Computed values

formula; space group; theory; magnetic moment [μB/atom]
MgMnO3; R-3; r2SCAN+U; 0.60